Calculated properties

r²SCAN+rVV10 gives C16H12BrNO3 in P-1 an electron effective mass m<sub>n</sub>* (density of states) of 9.4 m_e, a conduction band effective density of states N<sub>c</sub> at 300 K of 7.3e+20 cm⁻³, an energy difference between the first and second conduction bands of 0.04 eV, a hole effective mass of 24 m_e, a density-of-states mass m<sub>d</sub>* for holes of 11 m_e and an effective density of states in the valence band at 300 K of 9.1e+20 cm⁻³.
r²SCAN+rVV10 gives NaTe<sub>3</sub> in P-3c1 an electron effective mass m<sub>n</sub>* (density of states) of 1.4 m_e, a conduction band effective density of states N<sub>c</sub> at 300 K of 4.4e+19 cm⁻³, an energy difference between the first and second conduction bands of 0.00 eV, a hole effective mass of 0.77 m_e, a density-of-states mass m<sub>d</sub>* for holes of 2.1 m_e and an effective density of states in the valence band at 300 K of 7.6e+19 cm⁻³.
r2SCAN meta-GGA predicts that ScAsTe in Pnma has an electron effective mass m<sub>n</sub>* (density of states) of 0.71 m_e, a conduction band effective density of states N<sub>c</sub> at 300 K of 1.5e+19 cm⁻³, an energy difference between the first and second conduction bands of 0.00 eV, a hole effective mass of 0.39 m_e, a density-of-states mass m<sub>d</sub>* for holes of 1.1 m_e and an effective density of states in the valence band at 300 K of 3e+19 cm⁻³.
r2SCAN meta-GGA predicts that Ba<sub>3</sub>PuRe<sub>2</sub>N<sub>8</sub> in P-3m1 has an electron effective mass m<sub>n</sub>* (density of states) of 5.6 m_e, a conduction band effective density of states N<sub>c</sub> at 300 K of 3.4e+20 cm⁻³, a gap to the next-higher conduction band in the same spin channel of 0.32 eV, a hole effective mass of 3.9 m_e, a density-of-states mass m<sub>d</sub>* for holes of 4.1 m_e and an effective density of states in the valence band at 300 K of 2.1e+20 cm⁻³.
r²SCAN+U+rVV10 predicts that CsCaTiBr6 in C2 has an electron effective mass m<sub>n</sub>* (density of states) of 5.4 m_e, a conduction band effective density of states N<sub>c</sub> at 300 K of 3.2e+20 cm⁻³, a gap to the next-higher conduction band in the same spin channel of 0.06 eV, a separation between the spin-up and spin-down conduction band minima of 0.68 eV, a hole effective mass of 8.9 m_e and a density-of-states mass m<sub>d</sub>* for holes of 3.9 m_e.
r2SCAN meta-GGA gives KTcF<sub>5</sub> in C2/c an electron effective mass m<sub>n</sub>* (density of states) of 7.0 m_e, a conduction band effective density of states N<sub>c</sub> at 300 K of 4.6e+20 cm⁻³, a gap to the next-higher conduction band in the same spin channel of 0.41 eV, a hole effective mass of 36 m_e, a density-of-states mass m<sub>d</sub>* for holes of 19 m_e and an effective density of states in the valence band at 300 K of 2.1e+21 cm⁻³.
r²SCAN+rVV10 predicts that Ba<sub>2</sub>SeBr<sub>2</sub> in R-3m has an electron effective mass m<sub>n</sub>* (density of states) of 1.8 m_e, a conduction band effective density of states N<sub>c</sub> at 300 K of 5.8e+19 cm⁻³, an energy difference between the first and second conduction bands of 1.60 eV, a hole effective mass of 3.7 m_e, a density-of-states mass m<sub>d</sub>* for holes of 5.8 m_e and an effective density of states in the valence band at 300 K of 3.5e+20 cm⁻³.
r2SCAN meta-GGA predicts that RuPSe in P2<sub>1</sub>/c has an electron effective mass m<sub>n</sub>* (density of states) of 1.8 m_e, a conduction band effective density of states N<sub>c</sub> at 300 K of 6.1e+19 cm⁻³, an energy difference between the first and second conduction bands of 0.22 eV, a hole effective mass of 0.65 m_e, a density-of-states mass m<sub>d</sub>* for holes of 0.85 m_e and an effective density of states in the valence band at 300 K of 2e+19 cm⁻³.
r2SCAN meta-GGA predicts that Li<sub>6</sub>Sn<sub>2</sub>O<sub>7</sub> in P-1 has an electron effective mass m<sub>n</sub>* (density of states) of 0.46 m_e, a conduction band effective density of states N<sub>c</sub> at 300 K of 8e+18 cm⁻³, an energy difference between the first and second conduction bands of 2.68 eV, a hole effective mass of 3.5 m_e, a density-of-states mass m<sub>d</sub>* for holes of 6.9 m_e and an effective density of states in the valence band at 300 K of 4.6e+20 cm⁻³.
r²SCAN+rVV10 gives CH<sub>8</sub>N<sub>4</sub>O<sub>4</sub>S in P-1 an electron effective mass m<sub>n</sub>* (density of states) of 13 m_e, a conduction band effective density of states N<sub>c</sub> at 300 K of 1.2e+21 cm⁻³, an energy difference between the first and second conduction bands of 0.00 eV, a hole effective mass of 14 m_e, a density-of-states mass m<sub>d</sub>* for holes of 16 m_e and an effective density of states in the valence band at 300 K of 1.5e+21 cm⁻³.
r²SCAN+rVV10 gives C<sub>19</sub>H<sub>15</sub>NO<sub>5</sub> in P-1 an electron effective mass m<sub>n</sub>* (density of states) of 18 m_e, a conduction band effective density of states N<sub>c</sub> at 300 K of 2e+21 cm⁻³, an energy difference between the first and second conduction bands of 0.06 eV, a hole effective mass of 20 m_e, a density-of-states mass m<sub>d</sub>* for holes of 10 m_e and an effective density of states in the valence band at 300 K of 8.1e+20 cm⁻³.
r²SCAN+rVV10 gives NaSb in P2<sub>1</sub>/c an electron effective mass m<sub>n</sub>* (density of states) of 0.55 m_e, a conduction band effective density of states N<sub>c</sub> at 300 K of 1e+19 cm⁻³, an energy difference between the first and second conduction bands of 0.41 eV, a hole effective mass of 0.81 m_e, a density-of-states mass m<sub>d</sub>* for holes of 1.8 m_e and an effective density of states in the valence band at 300 K of 5.8e+19 cm⁻³.
r²SCAN+U+rVV10 gives KCdMnCl<sub>5</sub> in C2/c an electron effective mass m<sub>n</sub>* (density of states) of 0.57 m_e, a conduction band effective density of states N<sub>c</sub> at 300 K of 1.1e+19 cm⁻³, a gap to the next-higher conduction band in the same spin channel of 0.49 eV, a hole effective mass of 4.2 m_e, a density-of-states mass m<sub>d</sub>* for holes of 4.6 m_e and an effective density of states in the valence band at 300 K of 2.5e+20 cm⁻³.
r2SCAN meta-GGA predicts that Cu<sub>2</sub>FeInSe<sub>4</sub> in I-42m has an electron effective mass m<sub>n</sub>* (density of states) of 2.7 m_e, a conduction band effective density of states N<sub>c</sub> at 300 K of 1.1e+20 cm⁻³, a gap to the next-higher conduction band in the same spin channel of 0.03 eV, a hole effective mass of 1.1 m_e, a density-of-states mass m<sub>d</sub>* for holes of 1.5 m_e and an effective density of states in the valence band at 300 K of 4.4e+19 cm⁻³.
r²SCAN+U gives BaLa<sub>3</sub>Mn<sub>4</sub>O<sub>10</sub> in Cc an electron effective mass m<sub>n</sub>* (density of states) of 4.2 m_e, a conduction band effective density of states N<sub>c</sub> at 300 K of 2.2e+20 cm⁻³, a gap to the next-higher conduction band in the same spin channel of 0.00 eV, a hole effective mass of 0.49 m_e, a density-of-states mass m<sub>d</sub>* for holes of 1.2 m_e and an effective density of states in the valence band at 300 K of 3.3e+19 cm⁻³.
r2SCAN meta-GGA predicts that LiCa<sub>2</sub>PuO<sub>6</sub> in P2<sub>1</sub>/c has an electron effective mass m<sub>n</sub>* (density of states) of 4.2 m_e, a conduction band effective density of states N<sub>c</sub> at 300 K of 2.2e+20 cm⁻³, a gap to the next-higher conduction band in the same spin channel of 0.00 eV, a separation between the spin-up and spin-down conduction band minima of 0.15 eV, a hole effective mass of 2.3 m_e and a density-of-states mass m<sub>d</sub>* for holes of 2.0 m_e.
r2SCAN meta-GGA gives SrCd<sub>4</sub>O<sub>5</sub> in I4/m an electron effective mass m<sub>n</sub>* (density of states) of 0.21 m_e, a conduction band effective density of states N<sub>c</sub> at 300 K of 2.4e+18 cm⁻³, a hole effective mass of 1.9 m_e, a density-of-states mass m<sub>d</sub>* for holes of 8.6 m_e, an effective density of states in the valence band at 300 K of 6.3e+20 cm⁻³ and a valence-band separation E<sub>v1</sub> − E<sub>v2</sub> of 0.00 eV.
r2SCAN meta-GGA predicts that Ag<sub>4</sub>Cl<sub>3</sub>F in Pmmn has an electron effective mass m<sub>n</sub>* (density of states) of 0.39 m_e, a conduction band effective density of states N<sub>c</sub> at 300 K of 6.1e+18 cm⁻³, an energy difference between the first and second conduction bands of 1.35 eV, a hole effective mass of 1.3 m_e, a density-of-states mass m<sub>d</sub>* for holes of 4.5 m_e and an effective density of states in the valence band at 300 K of 2.4e+20 cm⁻³.
r2SCAN meta-GGA gives cuprous sulfate in C2/c an electron effective mass m<sub>n</sub>* (density of states) of 0.83 m_e, a conduction band effective density of states N<sub>c</sub> at 300 K of 1.9e+19 cm⁻³, an energy difference between the first and second conduction bands of 1.65 eV, a hole effective mass of 3.9 m_e, a density-of-states mass m<sub>d</sub>* for holes of 5.8 m_e and an effective density of states in the valence band at 300 K of 3.5e+20 cm⁻³.
r²SCAN+rVV10 predicts that TlCaPuBr6 in P-31c has an electron effective mass m<sub>n</sub>* (density of states) of 13 m_e, a conduction band effective density of states N<sub>c</sub> at 300 K of 1.2e+21 cm⁻³, a gap to the next-higher conduction band in the same spin channel of 0.00 eV, a separation between the spin-up and spin-down conduction band minima of 1.66 eV, a density-of-states mass m<sub>d</sub>* for holes of 22 m_e and an effective density of states in the valence band at 300 K of 2.6e+21 cm⁻³.
r²SCAN+U predicts that K<sub>3</sub>CeNb<sub>2</sub>O<sub>8</sub> in P-3m1 has an electron effective mass m<sub>n</sub>* (density of states) of 1.6 m_e, a conduction band effective density of states N<sub>c</sub> at 300 K of 5.1e+19 cm⁻³, a gap to the next-higher conduction band in the same spin channel of 0.00 eV, a separation between the spin-up and spin-down conduction band minima of 0.08 eV, a density-of-states mass m<sub>d</sub>* for holes of 26 m_e and an effective density of states in the valence band at 300 K of 3.3e+21 cm⁻³.
r²SCAN+U gives β-cobalt sulphate an electron effective mass m<sub>n</sub>* (density of states) of 39 m_e, a conduction band effective density of states N<sub>c</sub> at 300 K of 6.2e+21 cm⁻³, a gap to the next-higher conduction band in the same spin channel of 0.00 eV, a hole effective mass of 7.9 m_e, a density-of-states mass m<sub>d</sub>* for holes of 15 m_e and an effective density of states in the valence band at 300 K of 1.5e+21 cm⁻³.
r²SCAN+rVV10 predicts that C<sub>14</sub>H<sub>14</sub>Cl<sub>2</sub>HgN<sub>2</sub>O in P-1 has an electron effective mass m<sub>n</sub>* (density of states) of 6.2 m_e, a conduction band effective density of states N<sub>c</sub> at 300 K of 3.9e+20 cm⁻³, an energy difference between the first and second conduction bands of 0.06 eV, a hole effective mass of 4.3 m_e, a density-of-states mass m<sub>d</sub>* for holes of 4.7 m_e and an effective density of states in the valence band at 300 K of 2.6e+20 cm⁻³.
r2SCAN meta-GGA gives NaLiY<sub>2</sub>F<sub>8</sub> in Cmcm an electron effective mass m<sub>n</sub>* (density of states) of 0.66 m_e, a conduction band effective density of states N<sub>c</sub> at 300 K of 1.4e+19 cm⁻³, an energy difference between the first and second conduction bands of 0.64 eV, a hole effective mass of 6.6 m_e, a density-of-states mass m<sub>d</sub>* for holes of 7.7 m_e and an effective density of states in the valence band at 300 K of 5.4e+20 cm⁻³.
r²SCAN+U predicts that manganese(II) metaphosphate in C2/c has an electron effective mass m<sub>n</sub>* (density of states) of 0.51 m_e, a conduction band effective density of states N<sub>c</sub> at 300 K of 9.1e+18 cm⁻³, a gap to the next-higher conduction band in the same spin channel of 0.63 eV, a hole effective mass of 47 m_e, a density-of-states mass m<sub>d</sub>* for holes of 22 m_e and an effective density of states in the valence band at 300 K of 2.5e+21 cm⁻³.
r²SCAN+U+rVV10 predicts that Mg<sub>2</sub>VI<sub>6</sub> in P-31m has an electron effective mass m<sub>n</sub>* (density of states) of 9.9 m_e, a conduction band effective density of states N<sub>c</sub> at 300 K of 7.8e+20 cm⁻³, a gap to the next-higher conduction band in the same spin channel of 0.01 eV, a hole effective mass of 5.2 m_e, a density-of-states mass m<sub>d</sub>* for holes of 5.0 m_e and an effective density of states in the valence band at 300 K of 2.8e+20 cm⁻³.
r²SCAN+rVV10 gives cuprous iodide in P3m1 an electron effective mass m<sub>n</sub>* (density of states) of 0.25 m_e, a conduction band effective density of states N<sub>c</sub> at 300 K of 3.1e+18 cm⁻³, an energy difference between the first and second conduction bands of 0.68 eV, a hole effective mass of 2.4 m_e, a density-of-states mass m<sub>d</sub>* for holes of 3.5 m_e and an effective density of states in the valence band at 300 K of 1.7e+20 cm⁻³. When CuI (F-43m) is measured, the hole mass is 1.4 m_e (from emission band temperature shift, exciton-electron collision emission).
r²SCAN+rVV10 gives CsAuSiS<sub>3</sub> in C2/m an electron effective mass m<sub>n</sub>* (density of states) of 0.77 m_e, a conduction band effective density of states N<sub>c</sub> at 300 K of 1.7e+19 cm⁻³, an energy difference between the first and second conduction bands of 0.57 eV, a hole effective mass of 1.1 m_e, a density-of-states mass m<sub>d</sub>* for holes of 1.1 m_e and an effective density of states in the valence band at 300 K of 2.7e+19 cm⁻³.
r2SCAN meta-GGA predicts that K2MoO3(SeO3) in P21/c has an electron effective mass m<sub>n</sub>* (density of states) of 15 m_e, a conduction band effective density of states N<sub>c</sub> at 300 K of 1.4e+21 cm⁻³, an energy difference between the first and second conduction bands of 0.00 eV, a hole effective mass of 8.0 m_e, a density-of-states mass m<sub>d</sub>* for holes of 7.0 m_e and an effective density of states in the valence band at 300 K of 4.6e+20 cm⁻³.
r²SCAN+rVV10 gives Rb<sub>5</sub>Nb<sub>2</sub>S<sub>4</sub>Cl<sub>9</sub> in Immm an electron effective mass m<sub>n</sub>* (density of states) of 8.4 m_e, a conduction band effective density of states N<sub>c</sub> at 300 K of 6.1e+20 cm⁻³, an energy difference between the first and second conduction bands of 0.38 eV, a hole effective mass of 2.6 m_e, a density-of-states mass m<sub>d</sub>* for holes of 7.5 m_e and an effective density of states in the valence band at 300 K of 5.2e+20 cm⁻³.
r²SCAN+rVV10 gives K<sub>9</sub>BiP<sub>4</sub>S<sub>16</sub> in P2<sub>1</sub>2<sub>1</sub>2 an electron effective mass m<sub>n</sub>* (density of states) of 8.4 m_e, a conduction band effective density of states N<sub>c</sub> at 300 K of 6.1e+20 cm⁻³, an energy difference between the first and second conduction bands of 0.00 eV, a hole effective mass of 4.5 m_e, a density-of-states mass m<sub>d</sub>* for holes of 3.7 m_e and an effective density of states in the valence band at 300 K of 1.8e+20 cm⁻³.
r²SCAN+rVV10 gives Sr<sub>3</sub>La<sub>2</sub>UAs<sub>6</sub> in C2/m an electron effective mass m<sub>n</sub>* (density of states) of 15 m_e, a conduction band effective density of states N<sub>c</sub> at 300 K of 1.4e+21 cm⁻³, an energy difference between the first and second conduction bands of 0.13 eV, a hole effective mass of 1.3 m_e, a density-of-states mass m<sub>d</sub>* for holes of 2.8 m_e and an effective density of states in the valence band at 300 K of 1.2e+20 cm⁻³.